Calculated properties

- RuMo$_2$ (I4/mmm): r2SCAN energy of formation 0.2 eV per atom
- hexagonal TiB$_2$, strained +1.12% in shear between [1-100] and [11-20]: HLE17 calculated band gap 0.0 eV [observed: unstrained TiB2 (P6/mmm): band gap 0 eV (a metal, no gap)]
- IrVGe (P-42m), using the TaIrGe cell parameters: r2SCAN shear modulus (Hill average) 61.17 GPa, Young's modulus (Hill average) 156.2 GPa, elastic constant C11 191.8 GPa, elastic constant C12 84.25 GPa, elastic constant C13 80.39 GPa, elastic constant C33 177.0 GPa
- SnSSe (Pbcm): PET-OMat-S+D3(BJ) (machine-learned potential) energy of formation -0.3 eV per atom